Computed values

Q: What does mBEEF give for LuSbSe (space group I4/mmm, No. 139)?
A: The heat of formation is -1.2 eV/atom.

Task: estimate the SevenNet-l3i5 (machine-learned potential) result for TiNiSb (space group P4/nmm, No. 129).
Answer: heat of formation -0.5 eV/atom